Q: What does r2SCAN give for interstitial H in amorphous In2O3 (in cells of 150 atoms) (sample-averaged) (remark: a learned potential made the glass; not checked against measurements; the RPA puts such levels lower in energy)?
A: The level depth E_C − ε(+1/-1) with each charge at its own most stable site (charge -1 limited to the hydride form) is -1.61 eV.

Q: What does PBEsol ΔSCF on r2SCAN+rVV10 geometries give for an F atom (bonded to 2 Hf of the surface) of reacted NF3 (split into NO (with O from the slab, on O) and 3 × F (on Hf)) on hydroxylated m-HfO₂(001) at a bridging OH coverage of 7.6 nm⁻² (0.95 nm⁻² coverage) (remark: not checked against measurements; other products may be lower)?
A: The F 1s core-level shift (CLS) from the line of F bound to N in gas-phase NF₃ is -4.89 eV.

Q: What does PBEsol give for the band of the Hf-Cl stretch of Cl bonded to Hf (2 modes per cell) at the reacting site after the step O-H* + HfCl4 → O-HfCl3* + HCl on hydroxylated (001) surface of monoclinic ZrO₂ with 7.5 bridging OH groups per nm² (A_cell = 1.1 nm²) (remark: such values missed their lab check in r2SCAN+rVV10; the product may have lower forms; less sure, as it couples to atoms that were held)?
A: The intensity-weighted mean harmonic frequency is 321 1/cm.

Q: What does PBEsol give for an Au interstitial (Auᵢ) in InP (charge state +1) (remark: rough, as an atom is too loosely held to be harmonic)?
A: The Au–P bond-stretching force constant (3 nearest P neighbours) is 3.3 eV/Å², the Au–In bond-stretching force constant (3 nearest In neighbours) is 3.7 eV/Å² and the bond-stretching force constant k between Au and its 4th closest P atom is 0.1 eV/Å².

Q: What does PBEsol on HSE06 geometries give for a defect pair of Ga-site Fe and Ga-site Be (Fe_Ga–Be_Ga) in monoclinic Ga₂O₃ (charge -1, spin 5/2, on the Ga site with 4 O at a mean 1.84 Å and the Ga site with 6 O at a mean 2.00 Å, about C1 symmetry, nucleus: Ga with 6 O at 1.92 to 2.18 Å, 2.94 Å from the atom with the most spin) (remark: the isotropic part lacks core polarization)?
A: The ⁶⁹Ga isotropic hyperfine coupling is 10.1 MHz and the ⁶⁹Ga anisotropic hyperfine parameter b (A∥ = a + 2b) is 0.83 MHz.

Task: estimate the harmonic transition-state theory on RPBE//rev-vdW-DF2 result for the reaction CO* → C* + O* on Si-terminated tetragonal WSi2(112) precovered with 14.5 Si per nm² (1.24 nm² cell) (remark: the surface itself rearranges; the layer rearranges into a lower form than its reference; an adsorbed state may be short-lived; the search may have missed a lower arrangement of the layer).
Answer: log10 k_b (s⁻¹ per site, unit coverages) at 300 °C -8.4

Q: What does r2SCAN on HSE06 geometries give for Zn-site Ir (Ir_Zn) in ZnO (charge +1, spin 1, about Cs symmetry, nucleus: O with 4 Zn at 1.96 to 1.97 Å, 5.11 Å from the atom with the most spin, mean of 2 alike) (remark: in a test radical the isotropic part was over 25% off the all-electron value)?
A: The isotropic hyperfine interaction with the oxygen-17 nucleus is -4.09 MHz and the ¹⁷O dipolar hyperfine coupling T (A∥ = a_iso + 2T) is -0.57 MHz.

Task: estimate the rev-vdW-DF2 result for the band of the Si-Cl stretch of Cl bonded to Si (mixed with the motion of the slab's own bonds; 3 modes per cell) at the reacting site after the step SiH2Cl2(g) → SiH2Cl* + Cl* (at two bonded surface atoms (bare Si and bare Si)) on Si(110) with adsorbed H covering the rest of the surface (A_cell = 1.3 nm²) (remark: not checked against measurements; the product may have lower forms).
Answer: infrared intensity I_⊥ (per cell, field perpendicular to the surface plane) 36 km/mol

Task: estimate the harmonic transition-state theory on optB88-vdW//rev-vdW-DF2 result for the reaction Ni(iPr-amd)2* + H* → Ni(iPr-amd)* + HiPr-amd* on Ni/Si-terminated NiSi(111) precovered with 2.6 H per nm² (1.54 nm² cell, HiPr-amd: N,N'-diisopropylacetamidine, iPr-amd: N,N'-diisopropylacetamidinate) (remark: the same calculation in rev-vdW-DF2 missed its lab check on clean surfaces' barriers; the layer rearranges into a higher form than its reference, and a lower one may exist; a lower path may have been missed; may be too fast, as any rise to the separated fragments isn't counted).
Answer: lg(k_f/s⁻¹) at 200 °C, site-normalised, unit coverages 5.4, lg(k_f/s⁻¹) at 300 °C, site-normalised, unit coverages 6.7 and lg(k_f/s⁻¹) at 400 °C, site-normalised, unit coverages 7.6

Q: What does RPBE//r2SCAN+rVV10 give for the reaction OH* + N2H4 → NHNH2* + H2O (surface group's replacement) on hydroxylated Al₂O₃(0001) of the α phase, with 15.3 bridging OH groups per nm² (lateral cell size 1.37 nm²) (remark: not checked against measurements; a higher saddle may lie on the way; the path ends above the lowest product, and the step's own rise may be far lower; the product isn't quite the equation's)?
A: The overall energy barrier including desorption (largest rise from any state to a subsequent one) is 2.46 eV.

Q: What does PBEsol with a finer k-mesh on r2SCAN+rVV10 geometries give for a short-circuited Rh(111)/Hf₀.₅Zr₀.₅O₂(111)/Rh(111) capacitor with the film in the ferroelectric Pca2_1 phase (6 cation planes thick, ordered alloy, fcc Rh strained to fit the film, abrupt single-domain model, polarization counted from cubic fluorite, with 1/2 H added for each outermost cation at its top interface, polarized away from the top interface) (remark: not checked against measurements; includes any change in the interface's reconstruction)?
A: The interface hydrogenation energy with respect to the stoichiometric interface and H₂ at 0 K, with no corrections applied is -0.33 eV per H added.

Q: What does r2SCAN with half a core hole give for an O atom (neighbours Ga at 1.92 Å (which has 3 O), Zn at 1.93 Å (3 O), Zn at 1.94 Å (4 O), Zn at 2.08 Å (4 O); 2.83 Å from the defect) at an O vacancy (charge 0; the missing O was bonded to 2 Ga and 1 Zn; nearest metals Ga at 1.5 Å, Ga at 1.6 Å, Zn at 1.9 Å, Zn at 3.1 Å and Ga at 3.7 Å) in underdense amorphous InGaZnO₄ of density 5.24 g/cm³ (broadening width 1 eV, energies corrected to reproduce the experimental peak in ZnO) (remark: such values missed their lab check; a learned potential made the glass)?
A: The E_onset (O K-edge, σ = 0.25 Mb) is 532.29 eV, the E_centroid (O K-edge XAS, 528–548 eV) is 539.16 eV, the X-ray absorption peak energy E_p (O K edge, 1st of 4 peaks) is 534.5 eV, the energy position of oxygen K-edge XANES peak 2 of 4 is 536.8 eV, the energy of the 3rd of 4 peaks in the O K-edge XAS spectrum is 539.9 eV and the energy position of peak 4 of 4 in the O K-edge X-ray absorption near-edge structure is 545.0 eV.

Q: What does LAK on r2SCAN geometries give for an O atom (bonded to 1 In, 2 Ga and 1 Zn at 1.92 to 2.15 Å) in amorphous multicomponent oxide with In, Ga and Zn cations in a mole ratio of 1:2:1 (defect-free, melt-quenched sample 8) (remark: such values missed their lab check; a learned potential made the glass; the sign means little, as η is near 1)?
A: The C_Q(¹⁷O) is -1.47 MHz.

Q: What does ωB97M-V//ωB97X-D3(BJ) give for the gas-phase dissociative ionization e⁻ + Se(NH2)(OtBu) → Se(NH2) + OtBu⁺ (rearranged) + 2 e⁻ (remark: not checked against measurements)?
A: The thermochemical threshold E_th(0 K) is 8.08 eV.

Q: What does r2SCAN give for an Hf atom occupying an Ti site in amorphous Ti₄₂Si₈N₅₀ (mean across local environments, one per site) (remark: a learned potential made the glass)?
A: The Bader partial charge of hafnium is 2.11 e, the Bader volume of Hf is 11.6 Å3, the local moment on the Hf atom is 0 μB and the d_NN of Hf is 2.09 Å.

Q: What does ωB97M-V/SMD//B3LYP-D4 give for the first TS of acid hydrolysis of the Si–O bond of Si(OH)₂F–OSi(OH)₃ (SiO₂ cluster model) with H₃O⁺ in aqueous solution (no further explicit waters, etchant at 1 mol/L, associative path; at this point: Si-O forms and H transfer)?
A: The Si-O WBO (bond to leaving group) is 0.51, the q_IAO(central Si) is 2.00 e, the partial charge on the leaving oxygen from intrinsic atomic orbital analysis is -0.81 e and the Si-O Wiberg bond order (forming bond) is 0.22.

Task: estimate the RPBE + harmonic transition-state theory on rescaled r2SCAN geometries and vibrations result for interstitial F (Fᵢ) diffusion in hexagonal Zr [P6₃/mmc, #194] (direction of maximum diffusivity, only weakly anisotropic, in 1 bar HF + 1 bar H₂, extrapolated from the dilute limit ignoring compound formation) (remark: not checked against measurements; beyond the dilute limit, so only a formal value).
Answer: log₁₀[Φ/(atoms m⁻¹ s⁻¹)] at 100 °C 12.3, log₁₀[Φ/(atoms m⁻¹ s⁻¹)] at 400 °C 14.8 and log₁₀[Φ/(atoms m⁻¹ s⁻¹)] at 800 °C 16.0

Task: estimate the rev-vdW-DF2 result for the band of the Hf-O stretch of OH bonded to Hf (the higher in wavenumber of 2 such; one mode per cell) at the reacting site before the step Hf-O-H* + SiMe3(NMe2) → Hf-O-SiMe3* + HNMe2 (earlier: HfCl4 binds at O-H and loses Cl as HCl, then H2O replaces the grafted group's Cl with OH, releasing HCl (three times)) on α-cristobalite SiO₂(101) surface with 4.9 single silanol groups per nm² (A_cell = 1.6 nm²) (remark: not checked against measurements; less sure, as it couples to atoms that were held).
Answer: infrared intensity I_⊥ (per cell, field perpendicular to the surface plane) 42 km/mol

Task: estimate the r2SCAN+rVV10 result for a two-layer ZrSSe on ZrSe₂ heterostructure in the AbC AcB stacking, with Se-Zr-S sequence from the bottom in the top layer (stacking listed bottom to top, anions in uppercase, layers strained to a common in-plane lattice constant) (remark: not checked against measurements).
Answer: interlayer separation measured between the facing planes of atoms 3.161 Å, electrostatic potential jump from the vacuum below to the vacuum above 148.0 mV, rigid-layer shear mode frequency 14.5 1/cm, out-of-plane rigid-layer mode frequency 32.6 1/cm and electron transfer between the layers (positive when the upper layer gains electrons) -1.39 ×10¹² cm⁻²

Task: estimate the r2SCAN result for cation–anion co-doped tetragonal Hf₀.₅Zr₀.₅O₂ (P42/nmc) with Y on 6.25% of cation sites and Cl on 3.12% of anion sites (stress-free, Hf₁₅Zr₁₅Y₂O₆₂Cl₂ SQS supercell, one configuration) (remark: not checked against measurements; the tetragonal cell is distorted, and is tetragonal only on average).
Answer: shortest cell edge in the pseudocubic setting 5.138 Å, intermediate pseudocubic lattice parameter 5.140 Å and largest of the three pseudocubic cell lengths 5.294 Å

Q: What does HSE06 on r2SCAN geometries give for an O atom (bonded to 1 Ga and 3 Zn; 3.99 Å from the defect) at interstitial H (charge -1; as H on metal; nearest metals Zn at 1.7 Å, Ga at 1.7 Å, Zn at 2.7 Å, Zn at 3.0 Å and Zn at 3.1 Å) in amorphous GaZnO_x (Ga/Zn = 1/2) (remark: such values missed their lab check; a learned potential made the glass; usually not the lowest form at this charge)?
A: The C_Q(¹⁷O) is 3.24 MHz.

Task: estimate the r2SCAN result for Ca on Y's site next to F on O's site in cubic Y2O3 [Ia-3] (in its lowest form at each charge) (remark: the supercell may bias an open shell's anisotropy; not checked against measurements).
Answer: lower bound over defect orientations of the formation energy change per unit tensile biaxial strain in the (001) plane, charge -1, Fermi level at VBM -51 meV/%, upper bound over defect orientations of the formation energy change per unit tensile biaxial strain in the (001) plane, charge -1, Fermi level at VBM -37 meV/%, strain derivative of the defect formation energy for uniaxial stress along [110] (tensile strain positive), charge state -1, E_F at the VBM, minimum over defect orientations -30 meV/% and formation energy change per unit tensile strain under [110] uniaxial stress, highest value over orientations, q = -1, E_F at the valence band maximum -7 meV/%

Task: estimate the DD-PBE0 on HSE06 geometries result for a defect pair of B-site Be and B-site Al (Be_B–Al_B) in hexagonal BN (at the measured lattice, charge 0, spin 1/2, about C1 symmetry, nucleus: Al with 4 N at 1.75 to 2.03 Å, part of the defect, 1.79 Å from the atom with the most spin) (remark: the sign means little, as η is near 1).
Answer: quadrupole coupling constant C_Q(²⁷Al) -12.8 MHz

Task: estimate the PBEsol on HSE06 geometries result for La-site Ni (Ni_La) in A-La₂O₃ (charge +1, spin 2, about Cs symmetry, nucleus: La with 7 O at 2.35 to 2.79 Å, 3.93 Å from the atom with the most spin, mean of 2 alike) (remark: hardly checked against measurements for such a metal; a lower, rearranged state exists; the isotropic part lacks core polarization).
Answer: ¹³⁹La Fermi contact hyperfine coupling 5.60 MHz and anisotropic HF constant b of ¹³⁹La (defined by A∥ = a + 2b) 1.51 MHz

Q: What does HSE06 give for an N vacancy near the interface of Si3N4 on the polar faces of Al0.25Ga0.75N (3.9 Å into the Al0.25Ga0.75N from interface 1, the metal face, (0001), of Al0.25Ga0.75N against Si3N4, at a site bonded to 4 Ga) (remark: one site in one model; a metastable level; this method missed its lab check)?
A: The optical (vertical) defect level for charge +3 → +2, referenced to the valence band edge of Al₀.₂₅Ga₀.₇₅N is 1.68 eV, the reorganisation energy released in charge state +2 after vertical charge transition from +3 is 0.99 eV and the mass-weighted distortion ΔQ (+3/+2) is 4.1 amu^½ Å.

Task: estimate the r2SCAN+rVV10 result for Ge(111), with one H on each top Ge atom, after replacing 4.8 H per nm² by F (1.25 nm² cell) (remark: from a provisional projection).
Answer: F-Ge ICOHP (avg.), added F attached to 1 Ge -6.85 eV and average F–Ge ICOBI of added F atoms coordinated to 1 Ge 0.67

Q: What does r2SCAN+rVV10 with HSE06 band edges give for Mg-site Al (Al_Mg) in tetragonal ordered Mg₀.₅Zn₀.₅Se [P4̄m2, #115] (ordered alloy, elemental reference states for all atomic chemical potentials) (remark: not checked against measurements)?
A: The defect formation energy E^f for a mid-gap Fermi level is 0.66 eV and the ground-state defect charge for E_F − E_V = E_g/2 is 1 e.

Task: estimate the HSE06 result for a defect pair of a N monovacancy and Al-site Ge (V_N–Ge_Al) in AlN (total magnetic moment 0 μB for q = +2 and 1 μB for q = +1).
Answer: total mass-weighted distortion ΔQ (+2/+1) 2.67 amu^½ Å and ΔR_max between charge states +2 and +1 0.35 Å

Q: What does PBEsol give for the S–vacancy pair moving on the O sublattice in wurtzite BeO (path: the lowest for long-range travel within one plane, charge +2) (remark: a rival form or path lies close; not checked against measurements)?
A: The minimum eigenvalue of ΔP_ij = P_ij(saddle) − ⟨P_ij(ground state)⟩, averaged over orientations, P being the elastic dipole tensor (positive for expansion) is -8.5 eV, the intermediate principal value of the saddle-point elastic dipole tensor relative to the orientation-averaged ground state (positive = expansive) is 1.6 eV and the largest principal value of the saddle-point elastic dipole tensor relative to the orientationally averaged ground-state dipole tensor (positive for lattice expansion) is 10.6 eV.

Q: What does r2SCAN on HSE06 geometries give for a defect pair of Ga-site Li and Ga-site Fe (Li_Ga–Fe_Ga) in GaN (charge -1, spin 3, about Cs symmetry, nucleus: Li with 3 N at 1.96 to 2.00 Å, part of the defect, 3.21 Å from the atom with the most spin) (remark: a state with opposed spins is lower; not HSE06's ground state)?
A: The contact hyperfine coupling to the lithium-7 nucleus is -0.44 MHz, the anisotropic ⁷Li hyperfine constant b (A∥ = a + 2b) is -0.64 MHz, the e²qQ/h for ⁷Li is -0.35 MHz and the integrated spin magnetization in the atom's Voronoi volume is 0.031 electrons.

Task: estimate the rev-vdW-DF2 result for a bilayer of SnSSe (S-Sn-Se from the bottom) on SnSSe (Se-Sn-S from the bottom) midway between AcB CbA and AcB AcB stacking (sites lettered from the bottom, anions in capitals) (remark: not checked against measurements; sensitive to the choice of valence shells).
Answer: E_rel (reference: AcB CbA stacking) 6.38 meV per unit cell and interlayer separation measured between the facing planes of atoms 3.042 Å

Q: What does r2SCAN give for a vacancy of Cd in zinc-blende CdTe [F-43m] (charge -2, atom: Te with 3 Cd at 2.78 Å, 2.6 Å from the defect)?
A: The Te Bader charge q (ground state) is -0.52 e and the change in Te Bader charge relative to the perfect crystal is 0.08 e.